Crystal, Case, Functional, Remark, Mean bond distance of the stretching bonds [angstrom]
α-cristobalite SiO2(101) surface with 4.9 single silanol groups per nm², "band of the antisymmetric Si-O stretch of O bonded to Mg and two Si (one mode per cell) at the reacting site after the step Mg-O-H* + HfCl4 → Mg-O-HfCl3* + HCl (earlier: MgCp2 binds at O-H and loses Cp as CpH, then H2O replaces the grafted group's Cp with OH, releasing CpH), cell area 1.6 nm²", DFT-PBEsol, the product may have lower forms, 1.661